First-principles data

| Formula | Space group | Functional | Remark | Hole mass (harmonic mean over directions) [m_e] |
|---|---|---|---|---|
| tetragonal Cs2Sr2Cl3Br3 | P-4m2, tetragonal | PBEsol | doubtful | 2.027 |
| orthorhombic ScPb2TaO6 | Amm2, orthorhombic | PBE | - | 0.632 |